First-principles data

| compound | space group | system | theory | remark | vacuum work function [eV] |
|---|---|---|---|---|---|
| HfTaS3Se | - | Nb replacing Ta in a sheet, 1 of 6 replaced | r2SCAN+rVV10 | doubtful | 5.19 |
| V3B3C | #63 | (001) surface, 5.9 Å thick film | r2SCAN+D3(BJ) | - | 4.60 |
| Pt4NiCu4 | - | slab cut parallel to the (001) plane, ~7 Å thick, indexed on the ordered crystal's axes, outermost Cu replaced by Au | optPBE-vdW | - | 5.57 |
| KBaBi | - | slab cut parallel to the (11-20) plane, ~12 Å thick | DFT (LDA) | - | 2.10 |